Computed values

formula  method  shortest bond from adsorbate N to surface Cu [Å]  N-H bond length within the adsorbate [Å]
NH₃ on Cu(111)  rev-vdW-DF2  2.10  1.02